Computed values

Fe5CoB6 (space group Amm2) (+3.6% biaxial strain in the (100) plane) was studied in DFT-PBE, where its d_max from Fe to its first coordination shell equals 2.225 Å and its ε_zz (z normal to the (100) plane) equals -3.119 %.
Within DFT (LDA), α-tin monoxide (+2% biaxial strain in the (001) plane, other dimensions held) is found to have a lowest Γ-point phonon frequency excluding acoustic modes (imaginary reported as negative) of 108.1 cm⁻¹.